GGA-PBEsol run on yttrium bismuth scandium oxide (YBi5Sc2O12) in P1 finished: onset of strong absorption (10 per μm) = 2.986 eV, reflectance at 589 nm = 22.03 %, refractive index at 589 nm = 2.769, extinction coefficient at 589 nm = 0.000, refractive index at 193 nm = 2.037, extinction coefficient at 193 nm = 1.906
LC-ωPBE run on beryllium zinc telluride (BeZn4Te5) in Cm finished: onset of strong absorption (10 per μm) = 7.528 eV, reflectance at 589 nm = 12.90 %, refractive index at 589 nm = 2.121, extinction coefficient at 589 nm = 0.000, refractive index at 193 nm = 2.600, extinction coefficient at 193 nm = 0.000
GGA-PBEsol run on iridium rhodium phosphide (IrRhP4) in Pc finished: onset of strong absorption (10 per μm) = 1.515 eV, reflectance at 589 nm = 45.72 %, refractive index at 589 nm = 4.886, extinction coefficient at 589 nm = 1.167, refractive index at 193 nm = 1.853, extinction coefficient at 193 nm = 2.452
r2SCAN meta-GGA run on barium copper silver oxide (BaCuAgO2) in C2/c finished: onset of strong absorption (10 per μm) = 2.623 eV, reflectance at 589 nm = 20.84 %, refractive index at 589 nm = 2.680, extinction coefficient at 589 nm = 0.009, refractive index at 193 nm = 1.760, extinction coefficient at 193 nm = 1.243
r2SCAN meta-GGA run on zinc germanate in I-42d finished: onset of strong absorption (10 per μm) = 3.977 eV, reflectance at 589 nm = 10.47 %, refractive index at 589 nm = 1.957, extinction coefficient at 589 nm = 0.000, refractive index at 193 nm = 1.992, extinction coefficient at 193 nm = 0.362; vs experiment: Zn2GeO4 (R-3): refractive index 1.769 (at 589 nm, middle principal value)
GGA-PBEsol run on cesium tetrafluoroarsenate(III) in C2 finished: onset of strong absorption (10 per μm) = 4.981 eV, reflectance at 589 nm = 5.402 %, refractive index at 589 nm = 1.606, extinction coefficient at 589 nm = 0.000, refractive index at 193 nm = 2.114, extinction coefficient at 193 nm = 0.265
GGA-PBEsol run on ScTaO4 in Pnc2 finished: onset of strong absorption (10 per μm) = 4.157 eV, reflectance at 589 nm = 17.60 %, refractive index at 589 nm = 2.446, extinction coefficient at 589 nm = 0.000, refractive index at 193 nm = 1.991, extinction coefficient at 193 nm = 1.722
GGA-PBEsol run on Ag3PSe4 in I-42m finished: onset of strong absorption (10 per μm) = 1.184 eV, reflectance at 589 nm = 30.59 %, refractive index at 589 nm = 3.303, extinction coefficient at 589 nm = 0.720, refractive index at 193 nm = 1.885, extinction coefficient at 193 nm = 1.501
OFR2 run on Cd2Ag4SiGeS8 in Pm finished: onset of strong absorption (10 per μm) = 2.787 eV, reflectance at 589 nm = 23.10 %, refractive index at 589 nm = 2.833, extinction coefficient at 589 nm = 0.210, refractive index at 193 nm = 2.174, extinction coefficient at 193 nm = 1.627
HSE06 hybrid DFT run on KLiAg2I4 in I222 finished: onset of strong absorption (10 per μm) = 3.930 eV, reflectance at 589 nm = 12.03 %, refractive index at 589 nm = 2.062, extinction coefficient at 589 nm = 0.000, refractive index at 193 nm = 2.105, extinction coefficient at 193 nm = 0.837
GGA-PBEsol run on Cd8ZrTi3O16 in P2 finished: onset of strong absorption (10 per μm) = 2.859 eV, reflectance at 589 nm = 20.25 %, refractive index at 589 nm = 2.636, extinction coefficient at 589 nm = 0.016, refractive index at 193 nm = 1.994, extinction coefficient at 193 nm = 1.081
GGA-PBEsol run on ZnMg4STeSe3 in P1 finished: onset of strong absorption (10 per μm) = 3.469 eV, reflectance at 589 nm = 20.59 %, refractive index at 589 nm = 2.662, extinction coefficient at 589 nm = 0.003, refractive index at 193 nm = 2.088, extinction coefficient at 193 nm = 1.912